Calculated properties

compound	symmetry	case	functional	remark	result
a-In–Ga–Zn–O with cation ratio In:Ga:Zn = 5:1:6	-	O atom (bonded to 2 In and 1 Zn; 3.66 Å from the defect) at an O vacancy (charge +2; the missing O was bonded to 1 In, 1 Ga and 2 Zn; nearest metals Zn at 2.0 Å, Ga at 2.1 Å, In at 2.3 Å, Zn at 2.8 Å and Zn at 3.0 Å)	HSE06 on r²SCAN geometries	such values missed their lab check; a learned potential made the glass	C_Q(¹⁷O) 5.42 MHz
HfZrO4	Pc	vacancy of O, polar orthorhombic phase, Hf and Zr in alternate (001) planes, charge 0, on the O site with 2 Hf at 2.12 to 2.24 Å and 2 Zr at 2.15 to 2.26 Å	DFT-r2SCAN	the vacancy's electrons may be shared out unevenly	Bader effective charge of an individual Hf atom at a distance of 2.1 Å from the defect center 2.39 e; Bader effective charge of an individual Zr atom at a distance of 2.1 Å from the defect center 2.07 e; Bader effective charge of an individual Hf atom at a distance of 2.2 Å from the defect center 2.47 e; Bader effective charge of an individual Zr atom at a distance of 2.3 Å from the defect center 2.51 e; Bader effective charge of an individual O atom at a distance of 2.4 Å from the defect center -1.36 e; average partial charge from Bader analysis of 2 oxygen atoms 2.5 Å away from the defect center -1.35 e
amorphous SiO2 with 4.1 OH per nm²	-	reaction O-H* + WF6 → O-WF5* + HF (first ligand exchange), 1.45 nm² cell	r²SCAN+rVV10	one patch of a glass that a learned potential made	difference in surface-normal dipole per cell, reacted surface without any gaseous product minus the step's starting surface (positive towards the vacuum) -0.24 e Å
SiC	F-43m	in shear on (111) along [-1-12], other stresses relaxed	DFT-r2SCAN	-	volume strain ε_V under 33.2% applied shear strain 1.5 %; volume strain ε_V under 35% applied shear strain 2.8 %
bare amorphous InGaZnO4	-	surface Zn atom (bonded to 3 O, and to Cl of the adsorbate; 1.6 Å below the adsorbate-free surface's top heavy atom) beside intact adsorbed TiCl4, coverage 0.86 per nm²	r²SCAN+rVV10	one small patch, and a learned potential made the glass	distance from Zn to its nearest bonded O neighbour 1.93 Å; longest Zn-O bond distance 2.01 Å; d(Zn–Cl_ads) 2.27 Å
MoHO2Cl adsorbed on Mo(110)	-	-	rev-vdW-DF2	this method missed its lab check	reaction energy to form it from solid molybdenum and gaseous HCl, H2O and H2 -4.22 eV
bare (0001) face of ruthenium	-	reaction C4H11OSi* + H2O → SiMe3(OMe) + OH* at a full inhibitor layer of methoxytrimethylsilane (bound by SiMe3(OMe) → SiC4H11O* + ½ H2; 2.5 per nm²), cell footprint 1.57 nm², gas pressure set to 10 Pa	transition-state theory on r²SCAN+rVV10	this method missed its lab check on layers' densities and losses; includes a rearrangement of the surface; some of the layer's molecules broke further as it was packed; the loss may only thin the layer	log10 of the site-normalised net rate (s⁻¹) at 150 °C, parallel reactions not considered -2.6; log10 of the site-normalised net rate (s⁻¹) at 250 °C, parallel reactions not considered -1.7; log10 of the site-normalised net rate (s⁻¹) at 350 °C, parallel reactions not considered -1.1; log10 of the site-normalised net rate (s⁻¹) at 450 °C, parallel reactions not considered -0.6
decomposition of chemisorbed or physisorbed CHNH2 to surface-bound CHNH and H on Al/Ni-terminated NiAl(110)	-	-	harmonic transition-state theory on rev-vdW-DF2	this method missed its lab check on barriers	log10(k_f/s⁻¹) at 200 °C 4.7; log10(k_f/s⁻¹) at 300 °C 6.2; log10(k_f/s⁻¹) at 400 °C 7.3; log₁₀(k_−1/s⁻¹), reverse step, per site with θ = 1 for each reacting adsorbate, T = 300 °C 2.3
CH3OH adsorbate on the aluminum-terminated (001) face of θ-CuAl2	-	-	rev-vdW-DF2	this method missed its lab check on binding energies	harmonic Gibbs free energy of adsorption at 10 Pa and 200 °C 0.39 eV; harmonic Gibbs free energy of adsorption at 10 Pa and 300 °C 0.63 eV; harmonic Gibbs free energy of adsorption at 10 Pa and 400 °C 0.87 eV
OH-terminated amorphous Al2O3 (7.2 OH nm⁻²)	-	reaction O-H* + MoO2Br2 → O-MoO2Br* + HBr at a full inhibitor layer of acetylacetone (enol) (bound by Hacac + OH* → C5H7O2* + H2O; 3.6 per nm²), less one molecule per cell,, cell footprint 1.11 nm², gas pressure set to 10 Pa	transition-state theory on HSE06-D3(BJ)//r²SCAN+rVV10	not checked against measurements; an unconfirmed saddle; one patch of a glass that a learned potential made; the slab has a lower form; with estimated vibrations	log10 of the site-normalised net rate (s⁻¹) at 250 °C, parallel reactions not considered 4.1; log10 of the site-normalised net rate (s⁻¹) at 400 °C, parallel reactions not considered 4.0; log10 of the site-normalised net rate (s⁻¹) at 550 °C, parallel reactions not considered 3.5
CO adsorbate on Si(111) with a complete Si–CH3 termination layer	-	molecular adsorbate, areal density 0.87 nm⁻²	HSE06-D3//r²SCAN+rVV10	not checked against measurements	adsorption energy, negative when adsorption is favourable -0.10 eV
NH2/NH-terminated amorphous Si3N4 (4.3 NH2/nm², 4.3 NH/nm²)	-	reaction N-H* + MoCl5 → N-MoCl4* + HCl at a full inhibitor layer of HCOOH (bound by HCOOH + NH2* → CHO2* + NH3; 4.3 per nm²), cell footprint 1.16 nm², gas pressure set to 10 Pa	transition-state theory on HSE06-D3(BJ)//r²SCAN+rVV10	not checked against measurements; its edge-sharing tetrahedra may be unusually reactive; one patch of a glass that a learned potential made; the slab has a lower form; with estimated vibrations	log10 of the site-normalised net rate (s⁻¹) at 250 °C, parallel reactions not considered -0.1; log10 of the site-normalised net rate (s⁻¹) at 400 °C, parallel reactions not considered -0.3; log10 of the site-normalised net rate (s⁻¹) at 550 °C, parallel reactions not considered -0.3
reaction of Ir(CH2CHCH2)3 vapor with 18 equiv of H2O gas yielding solid iridium, 9 equiv of CO2 gas and 51/2 equiv of H2 gas	-	-	ωB97M-V with measured sublimation enthalpies	this method missed its lab check	enthalpy change of the reaction at 298 K 6.42 eV
H⁻ production by DEA to gas-phase RuH(CO)3 with Ru(CO)3 as the neutral fragment	-	-	r²SCAN-D4//ωB97X-D3(BJ)	not checked against measurements	minimum energy thermochemically required for the reaction at 0 K 1.90 eV
hydroxylated monoclinic ZrO2(-111) with 4.5 bridging OH nm⁻²	-	reaction [C6H6N]* + Ru(tmm)(CO)3 → [C6H6N]Ru(tmm)(CO)2* + CO (Ru(tmm)(CO)3 = tricarbonyl(trimethylenemethane)ruthenium) at a full inhibitor layer of aniline (bound by aniline + OH* → C6H6N* + H2O; 2.3 per nm²), less one molecule per cell,, simulation cell cross-section 1.33 nm²	r²SCAN+rVV10	an unconfirmed saddle	reacting Ru-N distance at the transition state 2.98 Å; reacting Ru-C distance at the transition state 2.70 Å
bcc W(110) roughened by 0.25 monolayer of its own atoms on random lattice sites	-	averaged over 2 independent structures, in-plane cell area 114 Å²	PBEsol + Boltzmann transport	the same calculation in r2SCAN missed its lab check	surface diffuseness 1 − p (0 = fully specular) 0.706; (ρ_film − ρ_0)·t/2 for a thick film with two identical surfaces, averaged over current directions 9.48 μΩ cm nm; thickness-normalized surface resistivity contribution, Δρ·t per surface, thick film, [001] current direction 11.56 μΩ cm nm; thickness-normalized surface resistivity contribution, Δρ·t per surface, thick film, [1-10] current direction 7.40 μΩ cm nm